First-principles data

With DFT (r2SCAN), we obtain for Ni substituting for Au in Y3Au2Al3 (P31m) (1 in 6) a lattice parameter along the a axis of 7.227 Å, a cell parameter along the c axis of 3.903 Å, a ⟨dNN⟩ (dopant site, 9-fold coordination) of 2.846 Å and an atomic volume change ΔΩ/Ω0 of -1.614 %.
Calculations on cadmium substituting for gold (10-fold site) in Au6Pd (P4/mmm, no. 123) (substituted fraction x = 1/24) with DFT (r2SCAN) yield a lattice parameter along the a axis of 4.002 Å, a cell parameter along the c axis of 8.086 Å, a ⟨dNN⟩ (dopant site, 10-fold coordination) of 2.864 Å and an atomic volume change ΔΩ/Ω0 of 0.292 %.
With DFT (r2SCAN), we obtain for PdSc6Si2 (P31m, no. 157) a lattice parameter along the a axis of 7.342 Å and a cell parameter along the c axis of 3.949 Å.
As measured, Ru2Y2O7 (Fd-3m) has a = 10.143 Å (pyrochlore, neutron powder diffraction). Calculations on Ru2Y2O7 pyrochlore with DFT (PBEsol) yield a lattice parameter along the a axis of 10.07 Å.
Calculations on niobium substituting for zirconium (14-fold site) in PdRu5Zr6 (C2/m, no. 12) (substituted fraction x = 1/12) with DFT (PBEsol) yield a lattice parameter along the a axis of 7.913 Å, a b-axis length of 13.73 Å, a cell parameter along the c axis of 4.593 Å, a ⟨dNN⟩ (dopant site, 14-fold coordination) of 2.973 Å and an atomic volume change ΔΩ/Ω0 of -0.735 %.
With DFT (r2SCAN), we obtain for Ni3Ta (Fmmm, no. 69) a lattice parameter along the a axis of 5.090 Å, a b-axis length of 5.092 Å, a cell parameter along the c axis of 7.429 Å, a crystallographic density Dx of 12.32 g/cc, a ⟨dNN⟩ of 2.545 Å and a mean bond length at the Ta site for 12-fold coordination of 2.573 Å.
With DFT (r2SCAN), we obtain for SnIn2Co2Sb (Cm, no. 8) a lattice parameter along the a axis of 7.481 Å, a b-axis length of 4.320 Å, a cell parameter along the c axis of 7.601 Å, a crystallographic density Dx of 8.421 g/cc, a ⟨dNN⟩ of 2.629 Å and a mean bond length at the Sb site for 4-fold coordination of 2.639 Å.
With DFT (r2SCAN), we obtain for LaBaSb (I4/mmm, no. 139) a lattice parameter along the a axis of 5.002 Å and a cell parameter along the c axis of 18.54 Å.